DFT results

Compound  Space group  System  Theory  Remark  Lowest q = 0 optical phonon frequency ν_opt (minus sign if imaginary) [cm⁻¹]
triclinic C19H15NO6S4  P-1, triclinic  under an applied pressure of 0.5 GPa  HSE06+D3(BJ)  doubtful: the cell isn't fully relaxed  33.27
SrSb4  P21/c  -  PET-MAD-S 1.6 (machine-learned potential)  -  28.50
HfMnCrO6  P312  -  MACE-MPA-0 (machine-learned potential)  -  126.3
rhombohedral Cd1 H1 Li1 Se1  R-3m, rhombohedral  -  PET-OMat-S (machine-learned potential)  -  -175.4
orthorhombic Ag1 Au1 In2 Ni2  Amm2, orthorhombic  -  MACE-MPA-0 (machine-learned potential)  -  41.87
tetragonal Mo3 Ni2 Ru3  P4mm, tetragonal  -  MACE-MPA-0 (machine-learned potential)  -  102.9
trigonal Mo4 Nb2 Ti3  P-3m1, trigonal  -  DFT (PBEsol)  -  110.0
rhombohedral Li1 Rh1 S2  R-3m, rhombohedral  -  DFT (PBEsol)  -  138.7
orthorhombic Al1 Fe2 Sc2  Immm, orthorhombic  -  DFT (PBEsol)  -  167.6
trigonal Fe1 V2  P-3m1, trigonal  -  SevenNet-l3i5 (machine-learned potential)  -  126.7
Co5Au  Cmmm  -  MACE-MPA-0 (machine-learned potential)  -  94.70
tetragonal Au1 Zn8  I4/mmm, tetragonal  -  PET-MAD-S 1.6 (machine-learned potential)  -  70.84